DFT results

* orthorhombic ordered BaIn₀.₅Ga₀.₅ (space group Amm2, No. 38): r²SCAN interband ε2 (3 eV) 9.4, interband ε2 (5 eV) 5.0
* CsK2AgS2 (space group Pnnm): r2SCAN+rVV10 electron effective mass 0.58 electron masses